{"formula": "bcc niobium", "case": "diffusion of the Re_Nb-Va_Nb complex, path: the lowest for long-range travel", "xc": "DFT (PBEsol)", "remark": "this method makes the host too soft in shear; this method missed its lab check", "slope of the migration barrier with tensile biaxial strain in the (110) plane (minimum over orientations) [meV/%]": -43, "slope of the migration barrier with tensile biaxial strain in the (110) plane (maximum over orientations) [meV/%]": 41, "slope of the migration barrier with tensile strain under uniaxial stress along [100] [meV/%]": -1}